DFT results

Calculations on Cu8SbAs3 in Amm2, orthorhombic (biaxial ε_∥ = +1%, (010) plane) with DFT (r2SCAN) yield a first-shell Cu bond distance (max.) of 2.776 Å and an out-of-plane strain ε_⊥ for the (010) orientation of -1.058 %.